First-principles data

(La, Ga) co-substituted perovskite SrTiO$_{3}$ (4 La on Sr sites and 4 Ga on Ti sites per 8 formula units), one quasi-random cell, stress-free, space group P1, pseudocubic axes a ≤ b ≤ c, single domain at 0 K and fixed strain | DFT (PBEsol) (remark: the same calculation in r2SCAN+rVV10 missed its lab check; the cell is polar, so this may be a frozen ferroelectric's response; omits the quantum motion that keeps real SrTiO3 non-polar) | large-signal permittivity along a over ±1 MV/cm: 63.5 | induced polarization along the a axis at 1 MV/cm for the stiffer field polarity: 5.39 μC/cm² | ESD at 1 MV/cm along a (stiffer bias polarity): 2.55 J/cm³ | dielectric polarisation induced along a by a 1 MV cm⁻¹ field in the higher-permittivity sense: 5.67 μC/cm² | stored energy density ∫E dP from 0 to 1 MV/cm along a, in the softer sense: 2.70 J/cm³
perovskite KTaO3, (001) film at +3% biaxial strain, space group Amm2, pseudocubic axes a ≤ b, single domain at 0 K and fixed strain | DFT (PBEsol) (remark: the same calculation in r2SCAN+rVV10 missed its lab check; the soft mode is very sensitive to the pseudopotentials) | out-of-plane dielectric constant between fields of ±1 MV/cm: 36.7 | out-of-plane polarization change ΔP$_{⊥}$ under an applied field of 1 MV/cm: 3.16 μC/cm² | energy density ∫E dP on charging to 1 MV/cm along the surface normal: 1.58 J/cm³
NaCl-type MgO–CaO superlattice with (111) orientation, 1 and 1 cation planes in turn, stress-free, space group R-3m, pseudocubic axes a ≤ b ≤ c, single domain at 0 K and fixed strain | DFT-LDA (remark: not checked against measurements; r2SCAN+rVV10 misses the rise in permittivity seen in real (Be,Mg)O films) | k value normal to the layers between fields of ±1 MV/cm: 12.7 | field-induced out-of-plane polarization at 1 MV/cm: 1.03 μC/cm² | capacitive energy density with an electric field of 1 MV/cm across the layers: 0.51 J/cm³
Y-doped rutile TiO$_{2}$ with 2 Y replacing Ti and 1 O vacancy per 16 formula units, lowest arrangement found, stress-free, space group P1, the ideal rutile cell's axes a ≤ b, single domain at 0 K and fixed strain | DFT-LDA (remark: the same calculation in r2SCAN+rVV10 missed its lab check; the rutile cell is partly reconstructed; the rutile cell can't hold a distortion that may lower it; seems to include a switch that may be irreversible; the cell is polar, so this may be a frozen ferroelectric's response; undoped rutile TiO2 comes out much too soft) | dielectric constant along c between fields of ±1 MV/cm: 192 | field-induced polarization at 1 MV/cm along c (stiffer field polarity): 10.69 μC/cm² | energy storage density at 1 MV/cm in the stiffer direction along the c axis: 4.90 J/cm³ | induced dipole moment per unit volume at 1 MV/cm along +c or −c, whichever is dielectrically softer: 23.14 μC/cm² | stored energy density at 1 MV/cm along c (softer field polarity): 10.07 J/cm³
Al-doped rutile TiO$_{2}$ with 2 Al replacing Ti and 1 O vacancy per 16 formula units, lowest arrangement found, (001) film at +2% biaxial strain, space group Cm, the ideal rutile cell's axes a ≤ b, single domain at 0 K and fixed strain | r2SCAN+rVV10 with PBEsol's Born charges and ε∞ (remark: this method missed its lab check; the rutile cell can't hold a distortion that may lower it; seems to include a switch that may be irreversible; the cell is polar, so this may be a frozen ferroelectric's response; undoped rutile TiO2 comes out much too soft) | out-of-plane dielectric constant between fields of ±1 MV/cm: 257 | induced out-of-plane polarisation at a field of 1 MV/cm, in the stiffer sense: 16.24 μC/cm² | capacitive energy density at 1 MV/cm (E ⊥ film plane, stiffer bias direction): 5.59 J/cm³
Ruddlesden-Popper Sr$_{3}$Ti$_{2}$O$_{7}$ with 1 Sr replaced by Ca per 2 formula units, stress-free, space group P1, the ideal Ruddlesden-Popper cell's axes a ≤ b, single domain at 0 K and fixed strain | DFT (PBEsol) (remark: the same calculation in r2SCAN+rVV10 missed its lab check; the cell is polar, so this may be a frozen ferroelectric's response) | large-signal permittivity along a over ±1 MV/cm: 132 | induced polarization along the a axis at 1 MV/cm for the stiffer field polarity: 10.62 μC/cm² | ESD at 1 MV/cm along a (stiffer bias polarity): 4.61 J/cm³ | dielectric polarisation induced along a by a 1 MV cm⁻¹ field in the higher-permittivity sense: 12.56 μC/cm² | stored energy density ∫E dP from 0 to 1 MV/cm along a, in the softer sense: 5.50 J/cm³
rutile TiO$_{2}$, (111) film at -2% biaxial strain, space group C2/m, the ideal rutile cell's axes a ≤ b, single domain at 0 K and fixed strain | DFT-LDA (remark: the same calculation in r2SCAN+rVV10 missed its lab check; functionals disagree on whether it's polar; undoped rutile TiO2 comes out much too soft) | out-of-plane dielectric constant between fields of ±1 MV/cm: 240 | out-of-plane polarization change ΔP$_{⊥}$ under an applied field of 1 MV/cm: 21.20 μC/cm² | energy density ∫E dP on charging to 1 MV/cm along the surface normal: 8.36 J/cm³
SrTiO$_{3}$ (perovskite, 4 f.u. cell, 1 Ba in place of Sr), (001) film at -2% biaxial strain, space group Cmm2, pseudocubic axes a ≤ b, single domain at 0 K and fixed strain | DFT (PBEsol) (remark: the same calculation in r2SCAN+rVV10 missed its lab check; for one orientation of the dopants; the cell is polar, so this may be a frozen ferroelectric's response; omits the quantum motion that keeps real SrTiO3 non-polar) | out-of-plane dielectric constant between fields of ±1 MV/cm: 51.3 | induced out-of-plane polarisation at a field of 1 MV/cm, in the stiffer sense: 4.38 μC/cm² | capacitive energy density at 1 MV/cm (E ⊥ film plane, stiffer bias direction): 2.21 J/cm³
anatase TiO2 with 1 In for Ti and 1 F for O in 8 formula units, lowest arrangement found, stress-free, space group Cmm2, the ideal anatase cell's axes a ≤ b, single domain at 0 K and fixed strain | DFT-LDA (remark: the same calculation in r2SCAN+rVV10 missed its lab check) | b-axis relative permittivity between −1 and +1 MV/cm: 59.4 | change in polarization along b on applying 1 MV/cm: 5.17 μC/cm² | charged energy density for a b-axis field of 1 MV/cm: 2.55 J/cm³
Be-alloyed rock-salt MgO containing 5 Be in place of Mg per 16 formula units, one quasi-random cell, stress-free, space group P1, pseudocubic axes a ≤ b ≤ c, single domain at 0 K and fixed strain | r2SCAN+rVV10 with PBEsol's Born charges and ε∞ (remark: not checked against measurements; r2SCAN+rVV10 misses the rise in permittivity seen in real (Be,Mg)O films) | large-signal permittivity along a over ±1 MV/cm: 14.0 | induced polarization along the a axis at 1 MV/cm for the stiffer field polarity: 1.08 μC/cm² | ESD at 1 MV/cm along a (stiffer bias polarity): 0.52 J/cm³ | dielectric polarisation induced along a by a 1 MV cm⁻¹ field in the higher-permittivity sense: 1.22 μC/cm² | stored energy density ∫E dP from 0 to 1 MV/cm along a, in the softer sense: 0.63 J/cm³
perovskite polymorph of SrGeO$_{3}$, stress-free, space group I4/mcm, pseudocubic axes a ≤ b ≤ c, single domain at 0 K and fixed strain | DFT-LDA (remark: not checked against measurements; its symmetry isn't settled; the gap is narrow, which makes responses unsure) | dielectric constant along c between fields of ±1 MV/cm: 20.4 | induced polarization ΔP$_{c}$ (E ∥ c, 1 MV/cm): 1.72 μC/cm² | energy storage density at 1 MV/cm along c: 0.86 J/cm³
SrTiO$_{3}$ (perovskite, 4 f.u. cell, 3 Ba in place of Sr), lowest arrangement found, (001) film at +3% biaxial strain, space group Pmm2, pseudocubic axes a ≤ b, single domain at 0 K and fixed strain | DFT-LDA (remark: the same calculation in r2SCAN+rVV10 missed its lab check; for one orientation of the dopants; the cell is polar, so this may be a frozen ferroelectric's response; omits the quantum motion that keeps real SrTiO3 non-polar) | out-of-plane dielectric constant between fields of ±1 MV/cm: 63.0 | out-of-plane polarization change ΔP$_{⊥}$ under an applied field of 1 MV/cm: 5.49 μC/cm² | energy density ∫E dP on charging to 1 MV/cm along the surface normal: 2.71 J/cm³